Calculated properties

Within r2SCAN+U, Sr3CoIrO6 (C2/c) is found to have a bulk over shear modulus of 2.21, a longitudinal sound speed of 5.28 km/s, a transverse sound speed of 2.80 km/s, a mean sound speed of 3.13 km/s, a Debye temperature of 391 K and a minimum lattice thermal conductivity of 1.1 W/(m K). monoclinic Sr2Pd6InGe (C2/m, #12) was studied in r2SCAN (remark: metallic, and in good metals electrons carry most of the heat), where its bulk over shear modulus equals 2.54, its longitudinal sound speed equals 3.78 km/s, its transverse sound speed equals 1.92 km/s, its mean sound speed equals 2.15 km/s, its Debye temperature equals 229 K and its minimum lattice thermal conductivity equals 0.54 W/(m K). Ca2CoCuN (P4/mmm) was studied in r2SCAN (remark: metallic, and in good metals electrons carry most of the heat), where its bulk over shear modulus equals 1.73, its longitudinal sound speed equals 5.73 km/s, its transverse sound speed equals 3.27 km/s, its mean sound speed equals 3.64 km/s, its Debye temperature equals 417 K and its minimum lattice thermal conductivity equals 1.0 W/(m K). Within r2SCAN, monoclinic Y4GePS2 (P2/m, #10) (remark: metallic, and in good metals electrons carry most of the heat) is found to have a bulk over shear modulus of 1.44, a longitudinal sound speed of 5.84 km/s, a transverse sound speed of 3.50 km/s, a mean sound speed of 3.88 km/s, a Debye temperature of 407 K and a minimum lattice thermal conductivity of 0.89 W/(m K).